AM05 gives the (100) surface of CrCTe (space group Pmn21) (8.5 Å film) (remark: doubtful: it includes the strain energy of another functional's geometry) a surface energy of 0.63 J/m².
optB88-vdW gives a (001) slab of Ag-Cd compound Ag2Cd (space group Immm) (film thickness 9.0 Å) a surface energy of 1.16 J/m².
AM05 gives a Cd3SeTe2(100) slab (space group I-4m2) (film thickness 6.8 Å) (remark: doubtful: it includes the strain energy of another functional's geometry) a surface energy of 0.30 J/m².
rev-vdW-DF2 predicts that a (100) slab of hafnium germanide (Hf3Ge2) (space group P4/mbm) (film thickness 10.6 Å) (remark: doubtful: it includes the strain energy of another functional's geometry) has a surface energy of 2.36 J/m².
SevenNet-0 (machine-learned potential) predicts that a beta-mercury(II) sulfide(110) slab (space group F-43m) (film thickness 8.3 Å) has a surface energy of 0.10 J/m².
PET-OMat-S (machine-learned potential) gives a B20 manganese silicide(001) slab (film thickness 8.9 Å) a surface energy of 2.06 J/m².
PBE gives a silver bismuth sulphide(11-20) slab (space group R-3m) (film thickness 8.0 Å) (remark: doubtful: it includes the strain energy of another functional's geometry) a surface energy of 0.35 J/m².
EAM (force field) predicts that the (11-20) surface of Au2Ag (space group P-3m1) (5.8 Å film) has a surface energy of 1.10 J/m².
SevenNet-l3i5 (machine-learned potential) predicts that a (100) slab of indium gallium arsenide (In3Ga2As5) (space group Imm2) (film thickness 4.2 Å) has a surface energy of 0.39 J/m².
PET-MAD-S 1.6+D3(BJ) (machine-learned potential) predicts that a (11-20) slab of strontium calcium fluoride (Sr2CaF6) (space group P-3m1) (film thickness 7.9 Å) has a surface energy of 0.74 J/m².
PBE gives an In3AlGaN2As3(010) slab (space group Cm) (film thickness 7.8 Å) a surface energy of 0.39 J/m².
PBEsol gives a Ti2HfCN2(010) slab (space group Imm2) (film thickness 4.3 Å) a surface energy of 1.78 J/m².